Computed values

RPBE//rev-vdW-DF2 gives the reaction IrO(CH2CHCH2)* → IrO* + CH2CHCH2* on Ir(211) (remark: this method puts whole depositions too far uphill) a reaction energy (each species adsorbed separately) of -1.27 eV.
r²SCAN+rVV10 gives the reaction Al-N + H2 → Al-H + H-N of one molecule with one Al-N bond in amorphous-phase AlN (at one 2.04 Å bond picked for a low transition state, with the attacked Al bonded to 4 N, and the leaving N to 4 Al at angles of 87°, 114° and 116° to the bond, in the product) (remark: a learned potential made the glass) a distance from the attacked Al to the leaving N of 2.87 Å, a distance from the attacked Al to the molecule's attacking H of 1.65 Å, a distance from the molecule's attacking H to the transferred H of 1.94 Å and a distance from the leaving N to the transferred H of 1.02 Å.
RPBE//r²SCAN+rVV10 predicts that gaseous AlH3 (remark: only r2SCAN+rVV10 has a lab check's verdict) has a dimerisation energy (per dimer, negative if bound) of -1.48 eV.
r²SCAN+rVV10 predicts that an adatom of N on the S face on free-standing monolayer MoSSe (Janus 2H) (remark: the same atoms are lower as another defect; such values missed their lab check) has a transition level above valence band (+1/0) of 0.51 eV, a transition level below conduction band (+1/0) of 1.16 eV, a transition level relative to the vacuum level (+1/0) of -5.37 eV, a transition level above valence band (0/-1) of 1.34 eV, a transition level below conduction band (0/-1) of 0.33 eV and a transition level relative to the vacuum level (0/-1) of -4.54 eV.
DFT-PBEsol gives Ca/Sn co-substituted wurtzite GaN with cation-site fractions of 16.7% Ca and 16.7% Sn (stress-free, Ga32Ca8Sn8N48 SQS supercell, one configuration, monodomain) (remark: not checked against measurements; the gap is narrow, which makes responses unsure) an elastic constant C11 of 242 GPa, an elastic constant C12 of 110 GPa, an elastic constant C13 of 94 GPa, an elastic constant C33 of 241 GPa and an elastic constant C44 of 63 GPa.
RPBE predicts that Ru (No. 194) ([2-1-10] tensile deformation with full transverse and shear relaxation) has a true tensile stress (at 1% tensile strain) of 4.37 GPa, a true tensile stress (at 2.5% tensile strain) of 10.2 GPa, a true tensile stress (at 5% tensile strain) of 18.1 GPa, a true tensile stress (at 7.5% tensile strain) of 23.6 GPa, a true tensile stress (at 10% tensile strain) of 26.8 GPa and a true tensile stress (at 12.5% tensile strain) of 27.5 GPa.
DFT-r2SCAN predicts that an O atom (bonded to 1 In and 2 Ga; 3.83 Å from the defect) at interstitial H (charge +1; as a hydroxyl; nearest metals Ga at 2.3 Å, Ga at 2.5 Å, Zn at 2.6 Å, In at 2.7 Å and Zn at 3.2 Å) in amorphous In-Ga-Zn-O (In:Ga:Zn = 2:2:1) (remark: not checked against measurements; a learned potential made the glass; without the cell's charged background, about 0.2 eV higher per unit of positive charge; with the core hole its sign may differ) has an initial-state O 1s binding-energy shift (relative to its element's mean in the defect-free film) of 0.47 eV and an initial-state O 1s binding-energy shift (relative to the same atom without the defect) of 0.15 eV.
PBE0-D3(BJ)/SMD//B3LYP-D4 with no outer waters gives the aqueous conversion of [TaCl2(OH)4]⁻ (octahedral, singlet) to [TaOCl2(OH)2]⁻ (square pyramidal, singlet) (equation balanced using liquid H2O) (remark: not checked against measurements) a standard Gibbs energy change at 25 °C of 9.1 kJ/mol.
LAK on r²SCAN geometries gives an O atom (bonded to 1 In, 1 Ga and 1 Zn at 1.81 to 2.05 Å) in amorphous In-Ga-Zn-O (In:Ga:Zn = 3:2:1) (defect-free, melt-quenched sample 1) (remark: such values missed their lab check; a learned potential made the glass) a quadrupole coupling C_Q of ¹⁷O of 3.31 MHz.
LAK on r²SCAN geometries predicts that an In atom (bonded to 6 O; 2.99 Å from the defect) at interstitial H (charge -1; as H on metal; nearest metals Zn at 1.7 Å, In at 1.9 Å, In at 3.0 Å, In at 3.3 Å and Ga at 3.4 Å) in amorphous In-Ga-Zn-O (In:Ga:Zn = 3:1:1) (remark: such values missed their lab check, which had only other elements; a learned potential made the glass; usually not the lowest form at this charge) has a quadrupole coupling C_Q of ¹¹⁵In of -163 MHz.
RPBE gives the (22-43) twin interface in TaN (WC type) (remark: not checked against measurements) a grain boundary energy of 2.839 J/m².
rev-vdW-DF2 on r²SCAN+rVV10 geometries predicts that the reaction Sr-O + H2O → Sr-OH + H-O of one molecule with one Sr-O bond in amorphous SrTiO3 (mean over 3 typical bonds) (remark: barely checked against measurements; a learned potential made the glass; probably about 0.2 eV too low, to judge by coupled cluster on molecules; the search is unsure in glasses with a metal; at some sites the attacked bond doesn't fully break; at some sites a higher saddle may lie on the way) has a transition-state energy (relative to the free gas and the empty glass) of 0.31 eV.
r²SCAN+rVV10 gives thiophene adsorbed on amorphous Si2N2O with 1.7 NH2, 3.4 OH and 3.4 NH per nm² (not dissociated, surface concentration 0.85E14 cm-2) (remark: one small patch, and a learned potential made the glass; the surface is metastable, as it has a lower form) a net Bader charge on the adsorbate of 0.03 e and a vacuum level shift on adsorption of -0.01 eV.
DFT-r2SCAN gives O-deficient site (V_O) with 2 H added, close to the a-Al2O3/a-InGaZnO4 interface (within non-crystalline InGaZnO4, 2.5 Å from interface no. 2) (remark: one site in one model; a nearby site is lower; a lower state of another sort isn't counted; a lower structure may be missing; includes a wider rearrangement of the stack; not checked against measurements) a binding energy (positive if bound) relative to 2 free H atoms (charge +2 before and after) of 6.23 eV.
DD-r²SCAN predicts that As on Ga's site in wurtzite GaN (P63mc) (net spin 0 μB at charge +2 and 1 μB at charge +1) (remark: one charge is never the lowest (negative U)) has a transition level above valence band (+2/+1) of 3.17 eV and a transition level below conduction band (+2/+1) of 0.52 eV.
HSE06 on r²SCAN geometries gives an O atom (bonded to 2 In and 1 Ga; 3.27 Å from the defect) at interstitial H (charge -1; as a hydroxyl; nearest metals Ga at 2.4 Å, Zn at 2.5 Å, In at 2.6 Å, Zn at 2.7 Å and Ga at 3.1 Å) in amorphous In-Ga-Zn-O (In:Ga:Zn = 2:1:1) (remark: such values missed their lab check; a learned potential made the glass; metals trap two of the electrons, and in HSE06 such forms are almost never as stable as charge +1; includes a lasting rearrangement of the glass) a quadrupole coupling C_Q of ¹⁷O of 4.86 MHz.